Computed values

| formula | symmetry | system | functional | remark | atomic volume [A^3/atom] |
|---|---|---|---|---|---|
| Ni2AgCu4 | Imm2 | - | GGA-PBEsol | - | 11.8 |
| SO2Cl2 | Fdd2 | at 4 GPa | r2SCAN+D3(BJ) | doubtful: it relaxed to a cell whose proportions differ from the given one's by over 8% | 17.2 |
| TaMo₇ | P4/mmm | - | GGA-PBEsol | - | 15.6 |
| Rb₂SrSn₂Te₄ | C2/m | - | GGA-PBEsol | - | 37.3 |
| La₄BiS₇ | P4̄m2 | at 3 GPa | GGA-PBEsol | - | 22.3 |
| MgLa₂CoO₆ | R3̄ | +0.8% strain applied along the [0001] axis | SOGGA11 | - | 11.5 |
| TiNi₂Al | Fm3̄m | -0.8% (001) biaxial strain | r²SCAN | - | 12.4 |
| ordered GeTe₀.₅S₁.₅ | C2 | +1% strain applied along the [010] axis | r²SCAN | - | 27.6 |
| ordered AsGaS₁.₅Te₁.₅ | R3m | +1% (0001) biaxial strain | rev-vdW-DF2 | - | 23.6 |
| K₂CaH₄ | I4/mmm | - | r²SCAN | - | 19.6 |
| Pb₄CdTe₅ | C2/m | - | GFN1-xTB (tight binding) | - | 30.0 |
| In2Al2Ga2Te5Se | Cm | +3% uniaxial strain along [010] | r2SCAN+D3(BJ) | - | 32.1 |